LDA gives TiC/2.1 nm HfO2/0.5 nm SiO2 (O plane: 3 N, contact plane: 3 Hf + 1 Si) a gate voltage at threshold of -0.163 V, a log₁₀ of the gate current density J_g of -2.04 A/cm², a channel sheet charge density of 15.9 10¹²/cm², an effective work function of 4.04 eV and an interface separation work (W_sep) of 7.12 J/m².
r2SCAN predicts that TiN/1.9 nm HfO2/0.7 nm SiO2 (O plane: 3 N, contact plane: 2 Al + 2 Ga, 2nd plane: 1 O) has a gate voltage at threshold of -0.586 V, a channel sheet charge density of 21.0 10¹²/cm² and an effective work function of 3.62 eV.